First-principles data

CH$_{3}$CC* on Mo(111) was studied in rev-vdW-DF2, where its minimum bond length from adsorbed-species carbon to surface molybdenum equals 2.14 Å, its largest C-C bond length inside the adsorbate equals 1.53 Å and its longest C-H bond length in the adsorbate equals 1.14 Å.

an isolated pair of neutral O and Sr atoms (lowest electronic state found, relative to the separate atoms) was studied in scalar-relativistic CCSD(T) (remark: not checked against measurements), where its V(r = 1.6 Å) equals -2.041 eV.

interstitial molecular O$_{2}$ in amorphous InGaZnO$_{4}$ (cavity-adjacent position occupied in the 0 charge state by spin-triplet O$_{2}$, both O atoms uncoordinated by metal) was studied in HSE06 (remark: a learned potential made the glass; not checked against measurements, and a related check on crystals missed; one site in one model), where its (−/2−) double acceptor level below the conduction band equals 0.25 eV.

Within ωB97M-V//ωB97X-D3(BJ), the gas-phase reaction Al(CH3CH(CH3)O)(CH3)2 + cyclo[OSiH2OSiH2OSiH2] → Al(OSiH2OSiH2OSiH2OCH(CH3)2)(CH3)2 (second reactant: a molecular model of a siloxane ring of three Si; surface modeled: silica) (remark: not checked against measurements) is found to have an enthalpy of the singlet transition state for step 2 of 2 relative to the separated reactants at 298 K of -86.4 kJ mol⁻¹.

Within ωB97M-V//r2SCAN+rVV10, the reaction Si3H8 → SiH(SiH3)2* + H* on a-Al$_{2}$O$_{3}$ with a surface OH coverage of 7.2 per nm² (in-plane cell area 1.11 nm²) (remark: r2SCAN+rVV10 missed its lab check on barriers; a higher saddle may lie on the way; one patch of a glass that a learned potential made; the slab has a lower form) is found to have a transition-state energy referenced to the reactants at infinite separation of 0.67 eV.

MeCHO adsorbed on bare Ru(0001) (molecularly adsorbed at 0.99 per nm²) was studied in rev-vdW-DF2 (remark: the same calculation in r2SCAN+rVV10 missed its lab check; at best metastable, as a reacted form is lower in r2SCAN+rVV10), where its E$_{slab}$+ads − E$_{slab}$ − E$_{ads}$,free equals -1.20 eV.

Within transition-state theory on r2SCAN+rVV10, the reaction O-H* + HfI4 → O-HfI3* + HI at a full inhibitor layer of acetic acid (bound by AcOH + OH* → C2H3O2* + H2O; 3.4 per nm²) on a-SiO$_{2}$ with a surface OH coverage of 4.1 per nm² (at a gas pressure of 10 Pa, in a 1.45 nm² simulation cell) (remark: not checked against measurements; one patch of a glass that a learned potential made; the slab has a lower form; with estimated vibrations) is found to have a −k$_{B}$ d ln k$_{des}$/d(1/T) of the gaseous product at 250 °C of 0.37 eV, a base-10 logarithm of the Arrhenius A factor for release of the gaseous product from the surface, in s⁻¹, at 250 °C of 15.2 and a base-10 logarithm of the product desorption rate constant in s⁻¹ at 250 °C of 11.6.

A nickel interstitial in monoclinic hafnium oxide [P2$_{1}$/c] (charge -1, spin 1/2, about C1 symmetry, nucleus: O with 1 Ni at 1.94 Å and 3 Hf at 2.07 to 2.15 Å, 1.94 Å from the atom with the most spin) was studied in r2SCAN on HSE06 geometries (remark: this charge is never the stable one; in a test radical the isotropic part was over 25% off the all-electron value), where its ¹⁷O A$_{iso}$ equals -32.6 MHz and its anisotropic ¹⁷O hyperfine coupling constant b (A∥ = a + 2b) equals -12.0 MHz.

SiH$_{3}$OH* → SiH$_{2}$OH* + H* on the Si-terminated Mo$_{5}$Si$_{3}$(110) surface was studied in rev-vdW-DF2 (remark: not checked against measurements), where its reaction energy with each species adsorbed separately equals -0.68 eV.

Within transition-state theory on r2SCAN+rVV10, the reaction N-H* + PCl3 → N-PCl2* + HCl on amorphous Si$_{3}$N$_{4}$ with 4.3×10¹⁴ cm⁻² NH$_{2}$ and 4.3×10¹⁴ cm⁻² NH (at a gas pressure of 10 Pa, in a 1.16 nm² simulation cell) (remark: this method missed its lab check on sticking probabilities; its edge-sharing tetrahedra may be unusually reactive; one patch of a glass that a learned potential made; the adsorbed molecule has a nearly broken bond; the slab has a lower form) is found to have an Arrhenius activation energy for reaction from the adsorbed state (250 °C) of 0.37 eV, a lg(A/s⁻¹) for the forward reaction of the adsorbed reactant, T = 250 °C of 12.4 and a log10 of the rate constant from the adsorbed state in s⁻¹ at 250 °C of 8.8.

the gas-phase ion-pair formation e⁻ + NMe2Pr → CH3NCH2CH2CH3⁺ (rearranged) + CH3⁻ + e⁻ (parent molecule: N,N-dimethylpropylamine) was studied in ωB97M-V//ωB97X-D3(BJ) (remark: not checked against measurements), where its thermochemical threshold E$_{th}$(0 K) equals 8.28 eV.

[Ir(OH)$_{5}$(H$_{2}$O)]⁻(aq) (octahedral, S = 1/2) was studied in ωB97M-V/SMD//B3LYP-D4 with no outer waters, where its HOMO eigenvalue equals -8.639 eV, its E$_{LUMO}$ (possibly a diffuse state) equals -0.444 eV, its continuum solvation free energy ΔG$_{solv}$ equals -371.5 kJ mol⁻¹ and its dipole moment about the center of mass equals 3.96 D.

C at the Σ9 (111)/(-1-15)[1-10] asymmetric tilt grain boundary in fcc Cu (1.0 at/nm² of solute) was studied in r2SCAN (remark: this method missed its lab check; a lower structure may exist), where its min. E$_{seg}$, E(most stable segregation site) − E(most stable site in bulk Cu) equals -0.67 eV.

Si [Fd-3m] (in shear on (110) along [1-10], other stresses relaxed) was studied in RPBE, where its τ$_{true}$(γ = 1.4%) equals 0.68 GPa, its τ$_{true}$(γ = 3.5%) equals 1.69 GPa, its τ$_{true}$(γ = 7%) equals 3.34 GPa, its τ$_{true}$(γ = 10.5%) equals 4.87 GPa, its τ$_{true}$(γ = 14%) equals 6.18 GPa and its τ$_{true}$(γ = 17.5%) equals 7.20 GPa.

Within HSE06, a vacant hafnium site in monoclinic HZO (HfZrO$_{4}$) [Pc] (polar orthorhombic phase, Hf and Zr in alternate (001) planes, charge -1, spin 1/2, about C1 symmetry, nucleus: Hf with 7 O at 2.08 to 2.29 Å, 2.98 Å from the atom with the most spin) (remark: the state is in doubt; the isotropic part lacks core polarization) is found to have a principal component of A(¹⁷⁷Hf) with the smallest absolute value of 21.7 MHz, an intermediate-magnitude principal value of the ¹⁷⁷Hf hyperfine tensor of 22.1 MHz and a principal component of A(¹⁷⁷Hf) with the largest absolute value of 33.0 MHz.

A Ga atom (bonded to 4 O; 2.49 Å from the defect) at interstitial H (charge -1; as H on metal; nearest metals Zn at 1.7 Å, Ga at 1.9 Å, Ga at 2.5 Å, Ga at 2.8 Å and Zn at 3.1 Å) in amorphous In-Ga-Zn-O (In:Ga:Zn = 1:2:1) was studied in HSE06 on r2SCAN geometries (remark: such values missed their lab check; a learned potential made the glass; usually not the lowest form at this charge; includes a lasting rearrangement of the glass), where its ⁷¹Ga C_Q equals 27.4 MHz.

Within HSE06 + Boltzmann transport with a constant relaxation time, SrGa2 [P6/mmm] (r2SCAN structure) (remark: the same calculation in r2SCAN missed its lab check on Hall coefficients for a constant mean free path; the mean Hall coefficient's sign depends on the scattering that is assumed; so anisotropic that a polycrystal's value can lie far from the mean) is found to have an ordinary Hall coefficient for B ∥ a and ω$_{cτ}$ ≪ 1 at 295 K (R$_{H}$ < 0 for electrons) of -5.01 ×10⁻¹⁰ m³/C, a low-field ordinary R$_{H}$ (295 K, H ∥ c) of 16.6 ×10⁻¹⁰ m³/C and an orientationally averaged weak-field ordinary Hall coefficient at 295 K of 2.20 ×10⁻¹⁰ m³/C.

the dissociation Al(C$_{2}$H$_{5}$)$_{2}$(acac)* → Al(C$_{2}$H$_{5}$)$_{2}$* + acac* on the Al/Co-terminated CoAl(110) surface (acac: acetylacetonate) was studied in r2SCAN+rVV10//rev-vdW-DF2 (remark: the same calculation in rev-vdW-DF2 missed its lab check; the program warned about an electronic state; DFT didn't follow the whole path; the slab's lower magnetic state isn't used), where its energy barrier for the surface reaction from the adsorbed initial state equals 0.86 eV and its energy of the activated complex relative to the reactant in the gas phase equals -1.33 eV.

Within B2GP-PLYP-D3(BJ)//ωB97X-D3(BJ), the gas-phase dissociative electron attachment e⁻ + IrH(CO)2 → IrH(CO)⁻ + CO (remark: not checked against measurements; includes a large, rough spin-orbit shift) is found to have a thermochemical threshold E$_{th}$(0 K) of 0.10 eV.

lutetium-doped Hf$_{0.5}$Zr$_{0.5}$O$_{2}$ in the polar Pca2_1 phase, Lu on 12.5% of cation sites with compensating V_O on 3.12% of O sites (stress-free, Hf$_{14}$Zr$_{14}$Lu$_{4}$O$_{62}$ SQS supercell, one configuration) was studied in PBEsol (remark: not checked against measurements), where its Hill bulk modulus, B$_{H}$ equals 205 GPa and its Hill-averaged shear modulus equals 87 GPa.

Within r2SCAN, F on O's site in amorphous Ga-Zn oxide (Ga:Zn = 1:1) (at an O site originally bonded to Ga at 1.83 Å, Zn at 1.97 Å, Zn at 2.07 Å, Zn at 2.31 Å, Fermi level at the conduction band minimum, against ½F2 and ½O2) (remark: a learned potential made the glass; not checked against measurements; one site in one model) is found to have a charged-state formation energy (q = +1) of -0.52 eV and a charged-state formation energy (q = -1) of 0.62 eV.

the reaction Al(Me-amd)* → Al* + Me-amd* on Al/Rh-terminated RhAl(110) (Me-amd: N,N'-dimethylacetamidinate) was studied in optB88-vdW//rev-vdW-DF2 (remark: the same calculation in rev-vdW-DF2 missed its lab check; DFT didn't follow the whole path), where its energy barrier for the surface reaction from the adsorbed initial state equals 1.28 eV.

The reaction O(surface) + 2 HF(g) → 2 F(surface) + H2O(g) on rearranged form of fluorinated β-Ga2O3(010), with terminal F and bridging F, after replacing 0.7 O per nm² by 2 F each (1.37 nm² cell) was studied in HSE06//r2SCAN+rVV10 (remark: not checked against measurements), where its mean differential reaction energy over the range from zero to this coverage equals -0.46 eV.

Within r2SCAN+rVV10, one NH3 molecule in hydrogenated amorphous silicon, with 10% H (modelled as H12Si108) (at one cell's lowest site, centred 1.62 Å from the nearest atom of the undisturbed glass, closest contact N to Si 1.90 Å, at rest) (remark: a learned potential made the glass; bonds of the glass change) is found to have a largest harmonic wavenumber of the guest species with the host immobilized of 3410 1/cm, a guest harm. vib. freq. (2nd highest, glass fixed) of 3370 1/cm, a 3rd highest harmonic frequency of the guest (host atoms fixed) of 3300 1/cm, a harmonic vibrational frequency of the guest's 4th highest mode with the glass atoms frozen of 1580 1/cm, a harmonic vibrational frequency of the guest's 5th highest mode with the glass atoms frozen of 1560 1/cm and a harmonic vibrational frequency of the guest's 6th highest mode with the glass atoms frozen of 1340 1/cm.

Within r2SCAN+rVV10, tetragonal (P42/nmc) Hf0.5Zr0.5O2 with Ce on 9.38% of the cation sites (stress-free, one quasi-random Zr15Hf14Ce3O64 cell) is found to have a cell volume per cation of 33.88 Å^3.

decomposition of adsorbed CCCC to 2 C2* on tetragonal WSi$_{2}$(112) terminated by Si was studied in harmonic transition-state theory on RPBE//rev-vdW-DF2 (remark: the saddle has no imaginary mode on a rigid slab; the surface itself rearranges), where its log₁₀ of the forward rate constant k$_{f}$ (s⁻¹) at 200 °C equals -5.4, its log₁₀ of the forward rate constant k$_{f}$ (s⁻¹) at 300 °C equals -2.0, its log₁₀ of the forward rate constant k$_{f}$ (s⁻¹) at 400 °C equals 0.4 and its log10 of the reverse reaction rate per site in s⁻¹ at unit coverages and 300 °C equals 3.4.

Within rev-vdW-DF2//r2SCAN+rVV10, the reaction Co* + 3 PF3(g) → Co(PF3)3(g) at the added Co atom (originally bonded to 3 Co) on adatom-bearing Co(0001) (1.31 nm² slab cell) (remark: not checked against measurements) is found to have an energy change of the overall reaction per etched atom of -0.47 eV.

a-SiO$_{2}$ with one OH per six Si and one extra Zn atom (charge state +2, E$_{F}$ at midgap, averaged over the lowest-energy site of each cell) was studied in r2SCAN+rVV10 on r2SCAN geometries (remark: not checked against measurements; the glass is a bond-switching model), where its solution energy with bulk zinc as the reference state equals 1.85 eV and its solution energy relative to an isolated Zn atom equals 0.16 eV.

the surface reaction RhH(CO)$_{3}$_ads → RhH(CO)$_{2}$_ads + CO_ads over Rh(111) was studied in harmonic transition-state theory on optB88-vdW//rev-vdW-DF2 (remark: the same calculation in rev-vdW-DF2 missed its lab check on barriers), where its log₁₀ of the forward rate constant k$_{f}$ (s⁻¹) at 200 °C equals 10.9, its log₁₀ of the forward rate constant k$_{f}$ (s⁻¹) at 300 °C equals 11.3, its log₁₀ of the forward rate constant k$_{f}$ (s⁻¹) at 400 °C equals 11.5 and its log10 of the reverse reaction rate per site in s⁻¹ at unit coverages and 300 °C equals 8.6.

Within CCSD(T)//ωB97X-D3(BJ), gaseous MoI3 (name: molybdenum triiodide) (remark: not checked against measurements) is found to have a vertical ionization energy of 8.09 eV, an adiabatic IP of 8.15 eV and an electron affinity E(optimized neutral) − E(optimized anion) of 2.97 eV.

the aqueous cleavage of the Si-O bond of Si(OH)F2-OSi(OH)3 (a cluster model of SiO2) by OH⁻ (3 further explicit waters, etchant at 1 mol/L, associative path) was studied in ωB97M-V/SMD//B3LYP-D4 (remark: this method missed its lab check), where its ΔG$_{RC}$ relative to isolated reactants (T = 25 °C) equals -50.8 kJ mol⁻¹, its Gibbs free energy difference ΔG at 25 °C of transition state 1 (Si-O formation accompanied by H transfer) with respect to the sum of the isolated reactants equals -13.8 kJ mol⁻¹, its free energy of the adduct intermediate relative to the isolated reactants at 25 °C equals -70.6 kJ mol⁻¹, its Gibbs energy of the Si–O cleavage transition state (TS2) at 25 °C measured from the reactants at infinite separation equals -10.7 kJ mol⁻¹ and its Gibbs free energy of the product complex relative to the separated reactants at 25 °C equals -60.3 kJ mol⁻¹.

Within LDA, Y-substituted wurtzite GaN (50% cation-site substitution) (stress-free, Ga$_{24}$Y$_{24}$N$_{48}$ SQS supercell, one configuration) (remark: the same calculation in r2SCAN+rVV10 missed its lab check) is found to have a high-frequency dielectric constant perpendicular to the c axis of 6.63 and an optical dielectric constant along the c-axis of 6.74.